First-principles data

AgKO4Zn3 (space group Cm) | DFT-r2SCAN | mean Ag-site bond distance (CN = 4) 2.386 Å
Ag2F4InK (space group Pm) | DFT-PBEsol (remark: doubtful) | mean Ag-site bond distance (CN = 4) 2.503 Å